1. cesium cobalt trichloride (CsCoCl3) (space group P6_3/mmc), AFM stacking of FM (0001) layers: DFT (PBE) net magnetic moment 0.00 μB per atom
2. CoGe2Pd (space group P2_1), lattice fixed to that of RuPdGe2: DFT (r2SCAN) density of states within about 0.2 eV of the Fermi level 0.477 states/eV per atom
3. Al3Cu2O8Sc (space group R-3m): MACE-MPA-0 (machine-learned potential) shear modulus (Hill average) 69.29 GPa, Young's modulus (Hill average) 182.0 GPa, elastic constant C11 265.0 GPa, elastic constant C12 113.9 GPa, elastic constant C13 99.57 GPa, elastic constant C33 310.1 GPa
4. kyawthuite (bismuth antimonate), shear strain of +1.2% between the [010] and [001] directions: DFT (PBEsol) mean electron effective mass 0.71 electron masses
5. AlAs3Ga2 (space group Imm2), +3% strain applied along the [010] axis: GW (G0W0 from PBE) computed smallest direct gap 1.467 eV
6. HfO6RuSr2 (space group C2/m), biaxial ε∥ = +4.5%, (001) plane: MACE-MPA-0 (machine-learned potential) volume 13.9 Å³ per atom
7. CCrP (space group R-3m), P = 1 GPa: rev-vdW-DF2 lattice constant a 2.629 Å, lattice constant c 32.32 Å, density 4.892 g/cm³, mean distance to the nearest neighbour 2.059 Å, shortest distance from C to its first shell of neighbours 1.579 Å, longest distance from C to its first shell of neighbours 1.579 Å
8. Co7Mo3Nb3 (space group R3m): DFT (r2SCAN) volume 12.9 Å³ per atom
9. InN6Sc5 (space group C2/m), biaxial ε∥ = +0.8%, (001) plane: DFT (PBE) mean electron effective mass 0.45 electron masses
10. AlB3N2As2 (space group P3m1), on the lattice of AlB3N2P2: r2SCAN+rVV10 mean distance to the nearest neighbour 1.890 Å, mean distance from the As site to its first shell of neighbours 2.617 Å
11. AlAuO2 (space group P4/mmm): rVV10 mean Fermi velocity 1.924 10⁵ m/s
12. Ba2CoNbO6 (space group P4/mmm): MACE-MPA-0 (machine-learned potential) elastic constant C44 69.05 GPa
13. NiSc3Si3 (space group C2/m): BLYP volume 17.6 Å³ per atom
14. HgP2 (space group P43212): PET-OMat-S (machine-learned potential) volume 23.8 Å³ per atom
15. DyCeFe2Si2 (space group P4mm): DFT (PBEsol) volume 17.1 Å³ per atom
16. LaMnO7Si2 (space group Cmme): PBE+U formation energy -3.13 eV per atom